| Crystal | Case | Method | Remark | Segregation energy from a substitutional site in bulk MoSi2 (negative if bound) (most stable site) [eV] |
|---|---|---|---|---|
| Mg replacing Si at the (112)[1-10] STGB in C11b MoSi2 | 0.82 nm² per solute atom | DFT (r2SCAN) | not checked against measurements; the solute relaxes over 1 Å off that site | -0.50 |